r²SCAN+rVV10 predicts that Rb4(O2)2Cl in P2/m has a minimum O–O interatomic distance of 1.33 Å, a distance between the nearest rubidium and oxygen atoms of 2.61 Å and a distance between the nearest rubidium and chlorine atoms of 3.09 Å.
DFT (r2SCAN) predicts that PdAuIn4 in #123 has a distance between the nearest palladium and indium atoms of 2.77 Å and a distance between the nearest gold and indium atoms of 2.84 Å.
r²SCAN+U gives CoIrAsO6 in #163 a distance between the nearest arsenic and oxygen atoms of 1.85 Å, a distance between the nearest iridium and oxygen atoms of 1.95 Å and a distance between the nearest cobalt and oxygen atoms of 2.12 Å.
r²SCAN+U+rVV10 predicts that CoMnBr4 in #12 has a distance between the nearest cobalt and bromine atoms of 2.61 Å and a distance between the nearest manganese and bromine atoms of 2.68 Å.
DFT (r2SCAN) predicts that Zr2PtSi in Amm2 has a distance between the nearest platinum and silicon atoms of 2.53 Å and a distance between the nearest zirconium and silicon atoms of 2.76 Å.
DFT (r2SCAN) predicts that CaMg2In in #216 has a distance between the nearest calcium and indium atoms of 3.18 Å, a distance between the nearest calcium and magnesium atoms of 3.18 Å and a minimum Mg–Mg interatomic distance of 3.18 Å.
DFT (r2SCAN) gives La8Co2Ru in #12 a distance between the nearest lanthanum and cobalt atoms of 2.52 Å and a distance between the nearest lanthanum and ruthenium atoms of 2.70 Å.
DFT (r2SCAN) gives HoLu2N3 in P-3m1 a distance between the nearest lutetium and nitrogen atoms of 2.38 Å and a distance between the nearest holmium and nitrogen atoms of 2.41 Å.
DFT (r2SCAN) predicts that La2Ir4GeAs3 in P-4m2 has a distance between the nearest iridium and arsenic atoms of 2.45 Å, a distance between the nearest iridium and germanium atoms of 2.47 Å and a distance between the nearest lanthanum and arsenic atoms of 3.26 Å.
r²SCAN+rVV10 gives NbH10C4OS2Cl3 in P1 a distance between the nearest hydrogen and carbon atoms of 1.09 Å, a distance between the nearest niobium and oxygen atoms of 1.71 Å, a distance between the nearest carbon and sulfur atoms of 1.80 Å and a distance between the nearest niobium and chlorine atoms of 2.35 Å.
DFT (r2SCAN) predicts that CaAg6Sn6 in #71 has a distance between the nearest silver and tin atoms of 2.93 Å, a minimum Sn–Sn interatomic distance of 2.94 Å and a distance between the nearest calcium and tin atoms of 3.33 Å.
DFT (r2SCAN) gives Y2MnFeGe2C in #8 a distance between the nearest iron and carbon atoms of 1.81 Å, a distance between the nearest manganese and carbon atoms of 1.87 Å, a distance between the nearest iron and germanium atoms of 2.40 Å, a distance between the nearest manganese and germanium atoms of 2.44 Å and a distance between the nearest yttrium and carbon atoms of 2.59 Å.